{"compound": "the reaction cyclo[C(C(C)(CH2))CHCHC(CH2)CHCH]* → cyclo[C(C(C)(CH))CHCHC(CH2)CHCH]* + H* on Ru(0001)", "method": "harmonic transition-state theory on r2SCAN+rVV10//rev-vdW-DF2", "remark": "the same calculation in rev-vdW-DF2 missed its lab check on barriers", "log₁₀ of the forward rate constant kf (s⁻¹) at 200 °C": 7.6, "log₁₀ of the forward rate constant kf (s⁻¹) at 300 °C": 8.6, "log₁₀ of the forward rate constant kf (s⁻¹) at 400 °C": 9.3, "log₁₀(k_−1/s⁻¹), reverse step, per site with θ = 1 for each reacting adsorbate, T = 300 °C": 7.8}
{"compound": "reaction MoHCp(CO)3* → MoCp(CO)3* + H* on Mo(110)", "method": "harmonic transition-state theory on optB88-vdW//rev-vdW-DF2", "remark": "the same calculation in rev-vdW-DF2 missed its lab check on barriers; it probably has a faster way to split", "log₁₀ of the forward rate constant kf (s⁻¹) at 200 °C": 13.0, "log₁₀ of the forward rate constant kf (s⁻¹) at 300 °C": 13.1, "log₁₀ of the forward rate constant kf (s⁻¹) at 400 °C": 13.1, "log₁₀(k_−1/s⁻¹), reverse step, per site with θ = 1 for each reacting adsorbate, T = 300 °C": 3.8, "base-10 logarithm of the reactive sticking coefficient at 300 °C": 0.0}
{"compound": "the reaction Rh(cod)(Cp)* + O* → Rh(cyclo[CH2CH2CHCHCH2CHCHCH])(Cp)* + OH* on Rh(111) precovered with 5.1 O per nm²", "system": "1.57 nm² cell, cod: 1,5-cyclooctadiene", "method": "harmonic transition-state theory on r2SCAN+rVV10//rev-vdW-DF2", "remark": "the same calculation in rev-vdW-DF2 missed its lab check on clean surfaces' barriers; the slab's lower magnetic state isn't used; may be too fast, as any rise to the separated fragments isn't counted", "log10 of the site-normalized forward rate constant in s⁻¹ at unit coverages, 200 °C": -2.5, "log10 of the site-normalized forward rate constant in s⁻¹ at unit coverages, 300 °C": 0.2, "log10 of the site-normalized forward rate constant in s⁻¹ at unit coverages, 400 °C": 2.1}
{"compound": "the reaction RhCl3* + SiH3* → RhCl2* + SiH3Cl* on Si-terminated MnP-type RhSi(011) (axes b < a < c)", "method": "harmonic transition-state theory on optB88-vdW//rev-vdW-DF2", "remark": "the same calculation in rev-vdW-DF2 missed its lab check on barriers; further bonds break past the saddle", "log10 of the site-normalized forward rate constant in s⁻¹ at unit coverages, 200 °C": 10.3, "log10 of the site-normalized forward rate constant in s⁻¹ at unit coverages, 300 °C": 11.0, "log10 of the site-normalized forward rate constant in s⁻¹ at unit coverages, 400 °C": 11.4, "log₁₀(k_−1/s⁻¹), reverse step, per site with θ = 1 for each reacting adsorbate, T = 300 °C": 13.1}
{"compound": "the reaction N(CH3)3* → CH3N(CH2)CH3* + H* on Ir(111)", "method": "harmonic transition-state theory on RPBE//rev-vdW-DF2", "log₁₀ of the forward rate constant kf (s⁻¹) at 200 °C": 4.5, "log₁₀ of the forward rate constant kf (s⁻¹) at 300 °C": 6.0, "log₁₀ of the forward rate constant kf (s⁻¹) at 400 °C": 7.0, "log₁₀(k_−1/s⁻¹), reverse step, per site with θ = 1 for each reacting adsorbate, T = 300 °C": 3.8, "base-10 logarithm of the reactive sticking coefficient at 300 °C": -10.8}